DFT results

Task: estimate the PBEsol result for LuNi$_{2}$Cu$_{2}$Be (Cmmm, #65).
Answer: rigidity modulus 63 GPa and Young's modulus 165 GPa

Q: What does r2SCAN give for NiCu$_{3}$ (Pm$\bar{3}$m, #221)?
A: The net spin moment is 0.0 μB per atom.

Q: What does r2SCAN+rVV10, with HSE06's ε∞ give for CuCrS$_{2}$ (P6$_{3}$mc, #186)?
A: The highest zone-centre phonon wavenumber with the longitudinal-optical (LO) correction is 409 cm^-1.

Q: What does HSE06 give for HgSnSe$_{3}$ (C222, #21)?
A: The theoretical direct band gap is 1.12 eV.

Task: estimate the r2SCAN result for the (001) surface of Na16Al8Ta5Nb3O40 (P1).
Answer: surface energy 1.3 J/m^2

Task: estimate the HSE06 result for IrSiP (Pmn2$_{1}$, #31).
Answer: theoretical direct band gap 1.14 eV

Task: estimate the r2SCAN, without spin-orbit coupling, over all directions result for Bi2Ti2O7 (Fd-3m).
Answer: m$_{e}$* 1.86 m_e

Task: estimate the PBEsol result for B33 ZrNi.
Answer: compression modulus 152 GPa

Q: What does the bands' velocities (r2SCAN, with PBEsol's spin-orbit correction) give for Hf$_{4}$C$_{3}$N (Pm$\bar{3}$m, #221) (spin-orbit: if heavy)?
A: The unscreened plasma frequency (r2SCAN, spin-orbit corrected where applicable) is 5.00 eV.

Task: estimate the r2SCAN result for Be$_{12}$SiB$_{6}$ (Pmm2, #25).
Answer: net spin moment 0.0 μB per atom

Q: What does PBEsol give for Ti$_{2}$V$_{7}$Ag$_{3}$Cd$_{4}$ (P4/mmm, #123)?
A: The net spin moment is 0.0 μB per atom.

Q: What does r2SCAN+rVV10 give for a (10$\bar{1}$3)-oriented Tl$_{2}$SrSb$_{4}$Si$_{4}$O$_{20}$ surface (P$\bar{3}$1m, #162)?
A: The surface energy is 1.3 J/m^2.

Q: What does r2SCAN give for tetragonal KZn2Sb2(001) (I4/mmm, no. 139)?
A: The surface energy is 0.3 J/m^2.

Task: estimate the r2SCAN+U result for Cu$_{2}$AlO$_{4}$ (P2/m, #10).
Answer: mass density 4.43 g/cm3 and decomposition energy (negative if stable) 145 meV per atom

Q: What does r2SCAN give for FeAl$_{3}$ (P4$_{2}$/mnm, #136)?
A: The compression modulus is 121 GPa.

Task: estimate the Boltzmann transport with scattering in proportion to the density of states (r2SCAN's bands fitted to HSE06's, with spin-orbit coupling) result for Zn$_{13}$Sb$_{10}$ (C2, #5) (temperature: 600, bands: hse06, doping: 19).
Answer: Seebeck coefficient at 600 K and an electron concentration of 10¹⁹ cm⁻³ (scattering rate proportional to the DOS) -270 μV K⁻¹ and thermopower at 600 K for 10¹⁹ cm⁻³ hole doping with a scattering rate proportional to the density of states 246 μV K⁻¹

Q: What does anisotropic Eliashberg theory in r2SCAN give for Ti$_{4}$MoN$_{2}$ (I4/mmm, #139) (spin-orbit: if heavy)?
A: The T$_{c}$ (anisotropic Eliashberg, r2SCAN, any SOC correction included) is 8.9 K.

Q: What does phonons at Γ and the response to a field (r2SCAN) give for ordered GaSb$_{0.8}$P$_{0.2}$ (I$\bar{4}$, #82) (temperature: 900, bands: hse06, carriers: electrons, doping: 19)?
A: The ε$_{s}$ (AMSET input) is 15.7 and the effective phonon energy for polar optical scattering is 32 meV.

Task: estimate the r2SCAN+rVV10 result for CdZn2Se3 (Cmc21).
Answer: mass density 5.48 g/cm3, decomposition energy (negative if stable) 5 meV per atom and E$_{coh}$ 2.92 eV atom⁻¹

Task: estimate the r2SCAN+U result for TlCuO (I4$_{1}$/acd, #142).
Answer: mass density 8.48 g/cm3

Task: estimate the r2SCAN result for SrAc$_{2}$H$_{4}$S$_{2}$ (I4/mmm, #139).
Answer: energy separation to the next conduction band at the CBM 2.55 eV, smallest energy separation to the next band among states near the valence band maximum 0.83 eV, hole effective mass in the lightest direction 0.24 m_e, largest principal effective mass of holes 1.43 m_e, depth of the highest opposite-spin valence state below the valence band maximum 0.00 eV and splitting between the top two valence bands at the VBM 0.93 eV

Task: estimate the r2SCAN result for ordered SnTe$_{0.2}$S$_{0.8}$ (Cc, #9).
Answer: compression modulus 20 GPa

Task: estimate the r2SCAN+rVV10 result for a (201)-oriented BiSbTe$_{3}$ surface (C2/m, #12).
Answer: surface energy 0.2 J/m^2

Task: estimate the r2SCAN+rVV10 result for a (110)-oriented NaGeNbO$_{5}$ surface (Cc, #9).
Answer: surface energy 1.1 J/m^2